DFT results

clean (0001) surface of ruthenium, reaction [C6H17N2Si]* + RuCpEt(CO)2 → [C6H17N2Si]Ru(C5H5)Et(CO)* + CO (RuCpEt(CO)2 = dicarbonyl(cyclopentadienyl)(ethyl)ruthenium) at a full inhibitor layer of bis(dimethylamino)dimethylsilane (bound by SiMe2(NMe2)2 → SiC6H17N2* + ½ H2; 1.9 per nm²), 1.57 nm² cell, gas at 10 Pa; transition-state theory on r²SCAN+rVV10 (remark: not checked against measurements; an unconfirmed saddle; with estimated vibrations); log10 of the prefactor of the reaction from the adsorbed state in s⁻¹ (250 °C) 11.1; log10 of the rate constant of the reaction from the adsorbed state in s⁻¹ (250 °C) -11.0